First-principles data

Compound  System  Functional  Remark  -1/-2 CTL with respect to the VBM of Si [eV]
a Si vacancy near the interface of Si2N2O on Si(001)  3.5 Å into the Si from interface 2, at a site bonded to 4 Si  r2SCAN  one site in one model; includes a wider rearrangement of the stack; the carrier is trapped on other atoms nearby; the same calculation in HSE06 missed its lab check  0.75